formula, space group, system, functional, remark, result
Cl6HOs, C2/m, "substitutional Mn impurity at the Os site (MnOs), 1 in 4", HSE12, -, calculated largest energy gap near the Fermi level 0.958 eV; calculated highest occupied to lowest unoccupied eigenvalue gap 0.516 eV; net spin magnetisation per cell 1 μB; maximum atom-resolved spin moment 3.119 μB
YScIrZn, -, "(110) film, about 10 Å thick, with Hf for the outermost Sc", DFT-r2SCAN, -, DOS near EF (about ±0.2 eV) 0.686 states/eV per atom
(100) N4NbTi4 surface, I4/m, 10.0 Å film, DFT-HSE06, -, calculated energy gap 0.00 eV
ordered W0.5Mo0.5Te0.5SSe0.5, -, isolated sheet, PBE0@PBE, -, calculated energy gap 2.47 eV
antiperovskite CCo3Mg, -, "substitutional Li impurity at the Mg site (LiMg), 1 in 8", rev-vdW-DF2, doubtful, net spin magnetisation per cell 9.184 μB
AgAuIn4, P4/mmm, "substitutional Li impurity at the Ag site (LiAg), 1 in 4", DFT-r2SCAN, -, unit-cell edge length a 4.637 angstrom; c-axis length 6.620 angstrom; average distance from the dopant site to its 8 nearest neighbors 2.806 angstrom; relative change in volume per atom -0.580 %
Ba3Ge4, Immm, -, PET-MAD-S 1.6 (machine-learned potential), -, enthalpy of formation -0.67 eV/atom
(11-20) CuHfZn surface, P-6m2, 6.4 Å film, MACE-MPA-0 (machine-learned potential), -, surface energy 1.55 J/m²
(110) Cr3Si4 surface, I4/mmm, 6.4 Å film, r²SCAN+rVV10, -, vacuum work function 4.58 eV
B1 cadmium(II) selenide, -, "substitutional Na impurity at the Cd site (NaCd), 1 in 16", DFT-r2SCAN, -, unit-cell edge length a 5.694 angstrom; relative change in volume per atom 0.444 %
PRuSr, P4/nmm, "neutral vacant P site (VP), 24-atom cell", HSEsol, -, DOS near EF (about ±0.4 eV) 0.451 states/eV per atom
(001) Cs2H2Pd surface, Pnnm, 16.3 Å film, HISS+SOC, -, electron affinity χ 0.93 eV
(100) CaRhSb2 surface, P4/nmm, 6.5 Å film, DFT-PBEsol, doubtful, DOS near EF (about ±0.2 eV) 0.756 states/eV per atom
CHf5O2Zr, Cm, -, DFT-r2SCAN, -, enthalpy of formation -1.48 eV/atom
cristobalite-type NOP, I212121, "neutral vacant N site (VN), 48-atom cell, from the pure elements", r²SCAN+rVV10, -, defect formation energy 3.31 eV
ordered CdS0.2Se0.6Te0.2, R3m, -, DFT-PBEsol, -, lowest zone-centre optic mode frequency (negative when imaginary) 21.80 1/cm